Al₃GaSrY (R3m) by r²SCAN => energy of formation -0.4 eV per atom
Ru3Sb2 (P-3m1) by rSCAN (remark: doubtful: it includes the strain energy of another functional's geometry) => energy of formation 0.1 eV per atom
CsPZn (P6₃/mmc) by PET-OMat-S (machine-learned potential) => energy of formation -0.4 eV per atom
Ru₆Sn₃TaZr₂ (Cmmm) by PBEsol => energy of formation -0.4 eV per atom
MgPo (F4̄3m) by OFR2 => energy of formation -0.7 eV per atom
Li3Zn (Fm-3m) by PBEsol => energy of formation -0.1 eV per atom
LaPtZn₂ (R3m) by HSE06 (remark: doubtful: it includes the strain energy of another functional's geometry) => energy of formation -0.7 eV per atom
Ge5SSeTe3 (R3m) by LAK (remark: doubtful: it includes the strain energy of another functional's geometry) => energy of formation 0.0 eV per atom
CaFe2O4-type In₂O₄Sr by MACE-MPA-0 (machine-learned potential) => energy of formation -2.1 eV per atom
O₂SrZn (Cmcm) by PBEsol => energy of formation -2.2 eV per atom
In₂Te₅(I) by PET-MAD-S 1.6+D3(BJ) (machine-learned potential) (remark: doubtful) => energy of formation -0.3 eV per atom [measured: In2Te5 (phase not stated): formation enthalpy = -191.7 kJ/mol, or -0.2838 eV/atom]
Hf₂O₆PbSn (R3m) by PBEsol => energy of formation -2.6 eV per atom